DFT results

Crystal & Case & Functional & Remark & Result \\
\hline
α-cristobalite SiO2(101) with 4.9 single silanols per nm² & Hf atom (bonded to 4 O, and to 2 O of the surface) of intact adsorbed Hf(OMe)4, coverage 0.61 per nm² & PBEsol ΔSCF on r2SCAN+rVV10 geometries & not checked against measurements; less sure for a transition metal in a compound & core-level Hf 4f7/2 binding-energy shift (relative to Hf bonded to 4 O in gaseous Hf(OMe)4) 0.14 eV \\
hydroxylated monoclinic HfO$_{2}$ ($\bar{1}$11) facet with 2.3 terminal OH and 2.3 μ-OH groups per nm² & surface Hf atom (bonded to 6 O, and to N of the adsorbate; 1.8 Å below the adsorbate-free surface's top heavy atom; one of 2 alike) beside the adsorbed product of the step O-H* + HfCp(NMe2)3 → O-Hf(NMe2)3* + CpH, adsorbed at an areal density of 0.76/nm² & PBEsol ΔSCF on r2SCAN+rVV10 geometries & its lab check passed, but had no case like this; the product may have lower forms; less sure for a transition metal in a compound & core-level Hf 4f7/2 binding-energy shift (relative to the substrate's own line) -0.05 eV \\